formula	space group	theory	result
rhombohedral Ca3Pd8Zn	No. 160	r²SCAN	ε2 at 3 eV excluding the intraband (Drude) term 9.9; ε2 at 5 eV excluding the intraband (Drude) term 5.3
monoclinic La4B3C4	No. 10	r²SCAN	ε2 at 0.5 eV excluding the intraband (Drude) term 31; ε2 at 0.75 eV excluding the intraband (Drude) term 19; ε2 at 1 eV excluding the intraband (Drude) term 13; ε2 at 1.25 eV excluding the intraband (Drude) term 13; ε2 at 1.5 eV excluding the intraband (Drude) term 11; ε2 at 2 eV excluding the intraband (Drude) term 7.3
orthorhombic Sr3Pd2O5	No. 71	r²SCAN	ε2 at 3 eV excluding the intraband (Drude) term 2.5; ε2 at 5 eV excluding the intraband (Drude) term 6.9
Mg4RhPtSn2	P-6m2	r²SCAN	ε2 at 0.5 eV excluding the intraband (Drude) term 28; ε2 at 0.75 eV excluding the intraband (Drude) term 23; ε2 at 1 eV excluding the intraband (Drude) term 15; ε2 at 1.25 eV excluding the intraband (Drude) term 13; ε2 at 1.5 eV excluding the intraband (Drude) term 15; ε2 at 2 eV excluding the intraband (Drude) term 18
Pd2Ag5Ga	Pbam	r²SCAN	ε2 at 0.5 eV excluding the intraband (Drude) term 121; ε2 at 0.75 eV excluding the intraband (Drude) term 78; ε2 at 1 eV excluding the intraband (Drude) term 45; ε2 at 1.25 eV excluding the intraband (Drude) term 27; ε2 at 1.5 eV excluding the intraband (Drude) term 16; ε2 at 2 eV excluding the intraband (Drude) term 8.1
orthorhombic Ca2Cu2In	No. 65	r²SCAN	ε2 at 0.5 eV excluding the intraband (Drude) term 54; ε2 at 0.75 eV excluding the intraband (Drude) term 26; ε2 at 1 eV excluding the intraband (Drude) term 20; ε2 at 1.25 eV excluding the intraband (Drude) term 13; ε2 at 1.5 eV excluding the intraband (Drude) term 15; ε2 at 2 eV excluding the intraband (Drude) term 8.1
orthorhombic K3AgSe4	No. 71	r²SCAN+rVV10	ε2 at 0.5 eV excluding the intraband (Drude) term 0.00; ε2 at 0.75 eV excluding the intraband (Drude) term 0.04; ε2 at 1 eV excluding the intraband (Drude) term 0.17; ε2 at 1.25 eV excluding the intraband (Drude) term 3.9; ε2 at 1.5 eV excluding the intraband (Drude) term 1.8; ε2 at 2 eV excluding the intraband (Drude) term 1.3
rhombohedral Y3Pd2Al7	No. 166	r²SCAN	ε2 at 3 eV excluding the intraband (Drude) term 17; ε2 at 5 eV excluding the intraband (Drude) term 7.1
hexagonal Ca2Pt3Cu	No. 194	r²SCAN	ε2 at 3 eV excluding the intraband (Drude) term 12; ε2 at 5 eV excluding the intraband (Drude) term 4.9
Ca3Mg2Zn2	C2/m	r²SCAN	ε2 at 3 eV excluding the intraband (Drude) term 3.5; ε2 at 5 eV excluding the intraband (Drude) term 2.8
orthorhombic CaMg7Ag5	No. 44	r²SCAN	ε2 at 3 eV excluding the intraband (Drude) term 4.9; ε2 at 5 eV excluding the intraband (Drude) term 2.7
tetragonal WPt2Ag	No. 123	r²SCAN	ε2 at 3 eV excluding the intraband (Drude) term 20; ε2 at 5 eV excluding the intraband (Drude) term 10
monoclinic RhPtSb4	No. 14	r²SCAN	ε2 at 3 eV excluding the intraband (Drude) term 22; ε2 at 5 eV excluding the intraband (Drude) term 8.2
orthorhombic Au3ZnGa2	No. 59	r²SCAN	ε2 at 0.5 eV excluding the intraband (Drude) term 56; ε2 at 0.75 eV excluding the intraband (Drude) term 42; ε2 at 1 eV excluding the intraband (Drude) term 51; ε2 at 1.25 eV excluding the intraband (Drude) term 55; ε2 at 1.5 eV excluding the intraband (Drude) term 44; ε2 at 2 eV excluding the intraband (Drude) term 30
monoclinic Sr2LaNi4Ga2	No. 12	r²SCAN	ε2 at 3 eV excluding the intraband (Drude) term 9.0; ε2 at 5 eV excluding the intraband (Drude) term 5.0
tetragonal Y3Ru2Ga	No. 123	r²SCAN	ε2 at 0.5 eV excluding the intraband (Drude) term 19; ε2 at 0.75 eV excluding the intraband (Drude) term 14; ε2 at 1 eV excluding the intraband (Drude) term 12; ε2 at 1.25 eV excluding the intraband (Drude) term 23; ε2 at 1.5 eV excluding the intraband (Drude) term 21; ε2 at 2 eV excluding the intraband (Drude) term 14
CaNiGe2Si	I4mm	r²SCAN	ε2 at 0.5 eV excluding the intraband (Drude) term 52; ε2 at 0.75 eV excluding the intraband (Drude) term 34; ε2 at 1 eV excluding the intraband (Drude) term 47; ε2 at 1.25 eV excluding the intraband (Drude) term 24; ε2 at 1.5 eV excluding the intraband (Drude) term 17; ε2 at 2 eV excluding the intraband (Drude) term 16
trigonal Hf2Ni3AgAl2	No. 156	r²SCAN	ε2 at 0.5 eV excluding the intraband (Drude) term 35; ε2 at 0.75 eV excluding the intraband (Drude) term 36; ε2 at 1 eV excluding the intraband (Drude) term 33; ε2 at 1.25 eV excluding the intraband (Drude) term 21; ε2 at 1.5 eV excluding the intraband (Drude) term 15; ε2 at 2 eV excluding the intraband (Drude) term 13
monoclinic Ca3Cu2Ag4	No. 12	r²SCAN	ε2 at 0.5 eV excluding the intraband (Drude) term 55; ε2 at 0.75 eV excluding the intraband (Drude) term 30; ε2 at 1 eV excluding the intraband (Drude) term 16; ε2 at 1.25 eV excluding the intraband (Drude) term 20; ε2 at 1.5 eV excluding the intraband (Drude) term 18; ε2 at 2 eV excluding the intraband (Drude) term 14
hexagonal AmMg3P3	No. 194	r²SCAN	ε2 at 0.5 eV excluding the intraband (Drude) term 4.7; ε2 at 0.75 eV excluding the intraband (Drude) term 4.4; ε2 at 1 eV excluding the intraband (Drude) term 4.4; ε2 at 1.25 eV excluding the intraband (Drude) term 5.6; ε2 at 1.5 eV excluding the intraband (Drude) term 4.7; ε2 at 2 eV excluding the intraband (Drude) term 3.5
monoclinic Pd8SnTe2	No. 12	r²SCAN	ε2 at 0.5 eV excluding the intraband (Drude) term 62; ε2 at 0.75 eV excluding the intraband (Drude) term 47; ε2 at 1 eV excluding the intraband (Drude) term 45; ε2 at 1.25 eV excluding the intraband (Drude) term 43; ε2 at 1.5 eV excluding the intraband (Drude) term 31; ε2 at 2 eV excluding the intraband (Drude) term 18
orthorhombic Mg5Ag6Sn	No. 65	r²SCAN	ε2 at 0.5 eV excluding the intraband (Drude) term 80; ε2 at 0.75 eV excluding the intraband (Drude) term 58; ε2 at 1 eV excluding the intraband (Drude) term 34; ε2 at 1.25 eV excluding the intraband (Drude) term 29; ε2 at 1.5 eV excluding the intraband (Drude) term 26; ε2 at 2 eV excluding the intraband (Drude) term 21
tetragonal Mn2RhAuN	No. 123	r²SCAN	ε2 at 0.5 eV excluding the intraband (Drude) term 24; ε2 at 0.75 eV excluding the intraband (Drude) term 18; ε2 at 1 eV excluding the intraband (Drude) term 25; ε2 at 1.25 eV excluding the intraband (Drude) term 24; ε2 at 1.5 eV excluding the intraband (Drude) term 28; ε2 at 2 eV excluding the intraband (Drude) term 19
La2Ni3	Cmce	r²SCAN	ε2 at 3 eV excluding the intraband (Drude) term 16; ε2 at 5 eV excluding the intraband (Drude) term 6.7